Computed values

r2SCAN+D3(BJ) predicts that Sn₃PtS₄Se₂Te₂ (Cm) has an average electron effective mass of 0.42 m_0. TM gives Mg₂SiGeSb₄ (I4̄) an average electron effective mass of 0.37 m_0. DFT (r2SCAN) gives Y₃Sc₂InN₆ (P2/m) an average electron effective mass of 0.31 m_0. DFT (LDA) predicts that B4AsP3 (P-43m) has an average electron effective mass of 0.39 m_0. rev-vdW-DF2 gives Al₂BPAs₂ (P3m1) an average electron effective mass of 0.16 m_0. DFT-PBEsol gives HgBe₂SSe₂ (P3m1) an average electron effective mass of 0.13 m_0. HSE06+D3(BJ) predicts that ScFClI (R3m) (remark: doubtful) has an average electron effective mass of 1.10 m_0. rev-vdW-DF2 gives LiScAuAl (F-43m) an average electron effective mass of 0.82 m_0. DFT-PBEsol gives Cd₂Si₂PSb₂As (C2) (remark: doubtful: the gap is so narrow that the bands may be inverted) an average electron effective mass of 0.05 m_0. DFT (r2SCAN) predicts that GaAl2P2Sb (I-4m2) has an average electron effective mass of 0.35 m_0. DFT (r2SCAN) gives Ca₂Zn₂S₃Se (Pm) an average electron effective mass of 0.38 m_0. DFT (r2SCAN) predicts that Mg₂Cd₂Se₃S (Pmm2) (remark: doubtful) has an average electron effective mass of 0.26 m_0. DFT-PBEsol gives Ga₂Se₅ (I4/m) an average electron effective mass of 0.19 m_0. hybrid DFT (HSE06) gives Cd₃Mg₅S₆Se₂ (P3m1) an average electron effective mass of 0.26 m_0. DFT (r2SCAN) predicts that RbCsS (F4̄3m) has an average electron effective mass of 0.36 m_0. SOGGA11 predicts that AgCuSc₂S₄ (I4̄2m) has an average electron effective mass of 2.33 m_0.